DFT results

Within r2SCAN+U+rVV10, Tl₂Mn₃Cl₈ (#12) is found to have a specific heat capacity at constant volume cV (T = 298 K) of 0.362 J g⁻¹ K⁻¹.
InAlS₃ (#36) was studied in r2SCAN+rVV10 and r2SCAN, where its αe equals 1.04, its polaron binding energy for electrons equals 45 meV, its electron polaron mass equals 0.65 m₀, its Fröhlich α (holes) equals 1.66, its hole polaron binding energy equals 74 meV and its mean polar LO phonon energy equals 43 meV.